Calculated properties

Compound  Symmetry  System  Method  Result
tetragonal Ba1 Rh2 Sb2  I4/mmm  in the BaRh2As2 lattice  r²SCAN  average nearest-neighbor distance 2.697 Å; average distance from the Sb site to its 4 nearest neighbors 2.533 Å
trigonal Ca1 H2 S2  P-3m1  in the SrH2S2 lattice  r2SCAN+rVV10  average nearest-neighbor distance 1.665 Å; average distance from the Ca site to its 6 nearest neighbors 2.946 Å
orthorhombic Co1 Fe1  Pnma  in the TiCo lattice  PBEsol  average nearest-neighbor distance 2.368 Å; average distance from the Fe site to its 11 nearest neighbors 2.629 Å
monoclinic Ca1 O3 Sb1  C2/m  in the BaSbO3 lattice  PBEsol  average nearest-neighbor distance 2.170 Å; average distance from the Ca site to its 12 nearest neighbors 3.015 Å
monoclinic ordered GaTe0.625Se0.375  Pm  Pm-ordered, unlike-pair fraction 47%  HSE06+D3  average nearest-neighbor distance 2.508 Å; lattice parameter a 6.834 Å; cell length b 3.957 Å; conventional-cell β 90.69 deg
tetragonal Be1 Hg4 Te5  I-4  +2.4% biaxial strain parallel to (001), zero out-of-plane strain  r²SCAN  average nearest-neighbor distance 2.693 Å; minimum first-shell distance around Te 2.514 Å; longest Te–X distance (X = first-shell neighbor) 2.873 Å
RuGe2  P4/mmm  on the lattice of RuSi2  r²SCAN  average nearest-neighbor distance 2.368 Å; average distance from the Ge site to its 5 nearest neighbors 2.460 Å
orthorhombic Co1 Fe4 Ni2  Fmm2  +3% biaxial strain parallel to (001), zero out-of-plane strain  PBEsol  average nearest-neighbor distance 2.430 Å; minimum first-shell distance around Co 2.441 Å; longest Co–X distance (X = first-shell neighbor) 2.492 Å
trigonal Cr4 Mo2 V3  P-3m1  under +1.5% shear between [1-100] and [11-20]  r²SCAN  average nearest-neighbor distance 2.512 Å; minimum first-shell distance around Cr 2.471 Å; longest Cr–X distance (X = first-shell neighbor) 2.608 Å
orthorhombic B1 Ni2 Pd1  Cmcm  +1% biaxial strain parallel to (001), zero out-of-plane strain  r²SCAN  average nearest-neighbor distance 2.105 Å; minimum first-shell distance around Pd 2.287 Å; longest Pd–X distance (X = first-shell neighbor) 2.682 Å
trigonal La1 N2 O2 Si1 Y1  P3m1  in the LaYCN2O2 lattice  HSE06  average nearest-neighbor distance 1.931 Å; average distance from the Si site to its 2 nearest neighbors 1.561 Å
hexagonal Al1 C2 Nb5  P-6m2  in the Zr5AlC2 lattice  r²SCAN  average nearest-neighbor distance 2.498 Å; mean distance between the Nb site and its first-shell neighbors 2.797 Å
W5Ge3  I4/mcm  -3% biaxial strain in the (001) plane, other dimensions held  r²SCAN  average nearest-neighbor distance 2.507 Å; minimum first-shell distance around Ge 2.507 Å; longest Ge–X distance (X = first-shell neighbor) 2.843 Å
monoclinic In4 Pb1 Pd6 Sn1  C2/m  +1% biaxial strain parallel to (100), zero out-of-plane strain  r²SCAN  average nearest-neighbor distance 2.801 Å; minimum first-shell distance around Pd 2.733 Å; longest Pd–X distance (X = first-shell neighbor) 3.638 Å
triclinic C7H7ClO4  P-1  +4.5% biaxial strain parallel to (010), zero out-of-plane strain  HSE06+D3  average nearest-neighbor distance 1.146 Å; minimum first-shell distance around Cl 1.722 Å; longest Cl–X distance (X = first-shell neighbor) 1.722 Å
Al5MoRh4  P4/mmm  on the lattice of Ti5MoRh4  r²SCAN  average nearest-neighbor distance 2.672 Å; mean distance between the Al site and its first-shell neighbors 2.845 Å
β1-Cu3Al  Fm-3m  uniaxial [111] strain of +1%, laterally clamped  r²SCAN  average nearest-neighbor distance 2.507 Å; minimum first-shell distance around Cu 2.507 Å; longest Cu–X distance (X = first-shell neighbor) 2.530 Å
tetragonal Co1 Pd1 Pt2  P4/mmm  in the CoPt2Ni lattice  PBEsol  average nearest-neighbor distance 2.560 Å; average distance from the Pd site to its 12 nearest neighbors 2.693 Å
cubic Co1 Pd1  Pm-3m  in the CoNi lattice  PBEsol  average nearest-neighbor distance 2.398 Å; average distance from the Pd site to its 8 nearest neighbors 2.398 Å
tetragonal ordered Ba0.75Sr0.25Mg  P4/mmm  uniaxial [001] strain of +3%, laterally clamped  r²SCAN  average nearest-neighbor distance 3.760 Å; minimum first-shell distance around Ba 3.817 Å; longest Ba–X distance (X = first-shell neighbor) 4.510 Å
tetragonal Ag1 Ga1 Se2  P42/m  in the AuGaSe2 lattice  HSE06  average nearest-neighbor distance 2.453 Å; average distance from the Ag site to its 2 nearest neighbors 2.497 Å
HfRhPb  Pnma  on the lattice of HfRhGe  r²SCAN  average nearest-neighbor distance 2.602 Å; average distance from the Pb site to its 9 nearest neighbors 2.721 Å
monoclinic ordered Cd0.25Hg0.25Zn0.5Te  Pm  +2.4% biaxial strain parallel to (001), zero out-of-plane strain  HSE06  average nearest-neighbor distance 2.753 Å; minimum first-shell distance around Te 2.714 Å; longest Te–X distance (X = first-shell neighbor) 2.890 Å
monoclinic Mn1 Ni1 Si2 Sr1  C2  in the SrMnNiGe2 lattice  PBEsol  average nearest-neighbor distance 2.488 Å; average distance from the Si site to its 4 nearest neighbors 2.320 Å